Computed values

Within RPBE on r²SCAN geometries, Cr migration by the vacancy mechanism in TiB2 (P6/mmm) (on Ti's site, paired with a vacancy of Ti) is found to have a m_Cr, lowest-energy state of 0.25 μB.
Vacancy-mediated migration of Cr in Ru$_{2}$Al$_{3}$ (I4/mmm, #139) (replacing aluminum, with an aluminum-site vacancy as its partner) was studied in RPBE on r²SCAN geometries, where its m_Cr, lowest-energy state equals 1.34 μB.
Within PBEsol on r²SCAN geometries, the point defect Cr$_{\mathrm{Zr}}$ in zirconium disilicide (Cmcm, #63) is found to have a Cr site moment, m(Cr) of 1.93 μB.